| Formula | Case | Method | Remark | Result |
|---|---|---|---|---|
| (101)-oriented alpha-cristobalite SiO$_{2}$ with 4.9 Q3 Si-OH surface sites per nm² | band of the O-H stretch of OH bonded to Si (one mode per cell) at the reacting site after the step O-H* + Hf(OiPr)4 → O-Hf(OiPr)3* + iPrOH, cell area 1.6 nm² | r2SCAN+rVV10 | such values missed their lab check in r2SCAN+rVV10; the product may have lower forms | vibrational frequency in the harmonic approximation 3812 cm⁻¹; anharmonic vibrational frequency in the Morse approximation 3626 cm⁻¹; harmonic frequency with H replaced by D 2776 cm⁻¹ |
| ferroelectric orthorhombic hafnium(IV) oxide | magnesium incorporated on the hafnium sublattice neighboring scandium incorporated on the hafnium sublattice, charge 0, spin 1/2, about C1 symmetry, nucleus: O with 3 Hf at 2.05 to 2.26 Å, 2.48 Å from the atom with the most spin | r2SCAN on HSE06 geometries | a lower, rearranged state exists; the electron may be partly the host's own; the sign means little, as η is near 1 | ¹⁷O quadrupolar coupling constant C$_{Q}$ 2.19 MHz |